| crystal | symmetry | system | functional | remark | result |
|---|---|---|---|---|---|
| strontium sulfide SrS2 | I4/mcm | - | a search for surface states (r²SCAN+rVV10) | may differ on a face or cut of like energy | calculated extent of unoccupied surface states into the band gap 0.00 eV; calculated in-gap extent of occupied surface states above the bulk VBM 0.00 eV; calculated energy range of the band gap covered by surface states 0.00 eV |
| lead zirconium titanium oxide Pb15Zr16TiO48 | P1 | spin-unpolarized | r2SCAN | - | E_f -2.73 eV/atom |
| YIn15Sb16 | Cm | - | r²SCAN+rVV10 | - | total magnetic moment per atom 0.00 μB/atom |
| CdGaSbS | R3m | (01-18) surface | r2SCAN | - | surface energy σ 0.48 J/m2 |
| lanthanum scandium selenide LaScSe3 | Pnma | - | HSE06 | - | V/N 24.9 Å3/atom |
| NbIr2 intermetallic | I41/amd | - | r2SCAN | - | G 147 GPa; Young's modulus 381 GPa |
| K2Zn3SiP4 | Ibam | - | HSE06 | - | E_f -0.46 eV/atom |
| NiAsO3 | P-31m | - | r²SCAN+U+rVV10 | - | bulk modulus 107 GPa |
| Ca16RuSi7O32 | Cm | - | r2SCAN | - | E_f -3.18 eV/atom |
| yttrium bismuth telluride YBiTe3 | P21/m | - | r²SCAN+D4 | - | E_f -0.95 eV/atom |
| potassium magnesium bromide K4MgBr6 | R-3c | - | TDDFT on the F centre (PBE0, in an embedded cluster) | - | mean F-center absorption energy (TDDFT) 2.61 eV; lowest F-center absorption energy (TDDFT) 2.285 eV; F-center band splitting (TDDFT) 0.59 eV |
| cobalt platinum telluride Co2PtTe6 | P-31m | (0001) facet, spin-unpolarized | r²SCAN+rVV10 | - | work function 5.05 eV |
| SrCu2Ga intermetallic | R-3m | (10-17) facet | r²SCAN+rVV10 | - | surface energy σ 1.13 J/m2 |
| ordered CdSe0.5S0.5 | Pna21 | - | r2SCAN | - | total magnetic moment per atom 0.00 μB/atom |
| ZnIn2SnO6 | R3 | (01-12) surface | r2SCAN | - | surface energy σ 1.36 J/m2 |
| CsScW2O8 | P-3m1 | - | r2SCAN | - | V/N 20.1 Å3/atom |
| iron cobalt silicide Fe6CoSi | P4/mmm | - | r2SCAN | - | calculated band gap 0.00 eV |
| nickel titanium germanide Ni2TiGe | Fm-3m | - | r2SCAN | - | bulk modulus 193 GPa |
| Cu2GaTe3 | Cc | - | r²SCAN+rVV10 | - | density ρ 6.15 g/cc; ΔE vs. competing phases -5 meV per atom; E_coh 3.36 eV/atom; density of states at the Fermi energy 0.40 per eV per atom |
| LiBi4Cu3W8O32 | P-1 | (001) surface | r2SCAN | - | surface energy σ 0.56 J/m2 |
| MgRh3 | Imm2 | (101) surface | the study of adsorption in HSE06 (starting from r²SCAN's structures) | on one of two sides that nearly tie | ΔE_H* (HSE06) -0.793 eV |
| Fe2CrAl | Fm-3m | (110) surface | r2SCAN | - | F adsorption energy (r2SCAN) -1.254 eV |
| Sr2CdWO6 | P21/c | - | r2SCAN | - | surface oxygen vacancy formation energy 3.08 eV |
| lanthanum platinum oxide La2Pt2O7 | Fd-3m | - | r2SCAN | - | V/N 13.3 Å3/atom |
| Th5Cu6 intermetallic | Cmmm | (0 1 0) facet | r2SCAN | - | surface energy σ 1.11 J/m2 |
| GdTiSbO6 | Pna21 | elements: metals | r2SCAN | - | minimum site-exchange energy of two unlike atoms 0.13 eV |
| ordered Ga0.75Al0.25N | Pmn21 | (0 1 0) facet | r2SCAN | - | surface energy σ 1.89 J/m2 |
| barium erbium gold telluride BaErAuTe3 | Cmcm | - | r²SCAN+rVV10 | - | E_f -1.43 eV/atom |
| HfPtAl intermetallic | P-62m | - | r2SCAN | - | density ρ 12.75 g/cc; ΔE vs. competing phases 9 meV per atom; E_coh 6.32 eV/atom; density of states at the Fermi energy 0.65 per eV per atom |
| potassium palladium oxide K2PdO2 | Immm | (0 0 1) facet | r2SCAN | - | IP 1.30 eV |
| AgIn3As2Te2 | P-4m2 | - | HSE06 | - | total magnetic moment per atom 0.00 μB/atom |
| Co3Pt2Ga8 intermetallic | Cmmm | - | r2SCAN | - | highest magnetic moment on any atom 0.50 μB; net magnetization 0.00 T; magnitude of the spin polarisation P at the Fermi energy 16 % |